Crystal  Symmetry  Case  Method  Remark  Result
silver indium telluride AgInTe2  Amm2  -  DFT-PBEsol  -  DOS near EF (about ±0.4 eV) 0.208 states/eV per atom
intermetallic NbVIr10  C2/m  -  vdW-DF-cx  -  DOS near EF (about ±0.4 eV) 0.718 states/eV per atom
TiNb3S8  P-3m1  -2% biaxial strain in the (0001) plane  DFT (LDA)  -  DOS near EF (about ±0.4 eV) 0.474 states/eV per atom
Ta3RhCo4Ir4  P2/m  -  r2SCAN+rVV10  doubtful: the cells may be in different spin or electronic states, so their differences needn't come from the stated change  DOS near EF (about ±0.4 eV) 0.609 states/eV per atom
barium nickel indium oxide BaNi4InO7  F-43m  -  DFT-r2SCAN  -  DOS near EF (about ±0.4 eV) 0.527 states/eV per atom; spin polarization ratio near the Fermi energy -99.94 %; maximum site-projected spin moment 1.691 μB
intermetallic Ba5ZnCd5  Amm2  -1% equibiaxial strain in (001)  r2SCAN+SOC  -  DOS near EF (about ±0.4 eV) 0.865 states/eV per atom
Sc4GeSe3  P2/c  -  AM05  -  DOS near EF (about ±0.4 eV) 0.439 states/eV per atom
intermetallic Sc2RuAu  Pm-3m  -  TASK  -  DOS near EF (about ±0.4 eV) 0.466 states/eV per atom
intermetallic Co2Pt2NiAl  C2/m  120° spiral magnetic order  vdW-DF2  -  DOS near EF (about ±0.4 eV) 1.590 states/eV per atom; maximum site-projected spin moment 1.246 μB; total energy relative to the calculation initialised with parallel magnetic moments 152.2 meV per Co atom
Mo4Cr3WMn4Ga4  P-43m  -  AM05  -  DOS near EF (about ±0.4 eV) 0.857 states/eV per atom; spin polarization ratio near the Fermi energy -39.80 %; maximum site-projected spin moment 1.278 μB
HfTaNbWSi2  Ama2  -  r2SCAN+rVV10  -  DOS near EF (about ±0.4 eV) 0.587 states/eV per atom
Ca4Pt4Si3Ge  R3  -  DFT-r2SCAN  -  DOS near EF (about ±0.4 eV) 0.254 states/eV per atom
PdNi7Si8  Cm  -  DFT (LDA)  -  DOS near EF (about ±0.4 eV) 0.291 states/eV per atom
vanadium titanium tungsten sulfide V2TiWS8  Pmm2  -  DFT-r2SCAN  -  DOS near EF (about ±0.4 eV) 0.345 states/eV per atom; spin polarization ratio near the Fermi energy 26.23 %; maximum site-projected spin moment 0.875 μB
intermetallic CaMg3Hf4Co6  Pm  -  DFT-r2SCAN  doubtful: the average over energy may be far from the value at the Fermi level itself, and can even change the other way  DOS near EF (about ±0.4 eV) 0.696 states/eV per atom
niobium tungsten molybdenum telluride NbW2MoTe8  P3m1  -  optB86b-vdW  -  DOS near EF (about ±0.4 eV) 0.341 states/eV per atom